Computed values

amorphous InGaZnO4 of low density (5.24 g/cm³), O atom (neighbours Ga at 1.86 Å (which has 3 O), In at 2.12 Å (5 O), In at 2.19 Å (5 O); 3.13 Å from the defect) at an O vacancy (charge 0; the missing O was bonded to 1 In, 1 Ga and 2 Zn; nearest metals Ga at 1.5 Å, In at 1.9 Å, Zn at 2.4 Å, Zn at 2.5 Å and Zn at 3.6 Å), 1 eV broadening, energy scale calibrated to ZnO's measured peak by LAK with a full core hole on r2SCAN geometries (remark: not checked against measurements; a learned potential made the glass) => σ$_{peak}$ (O K-edge absorption, 1st of 3 peaks) 0.91 Mb, σ$_{peak}$ (O K-edge, 2nd of 3 peaks) 0.60 Mb, σ$_{peak}$ (O K-edge XAS, peak 3 of 3) 0.66 Mb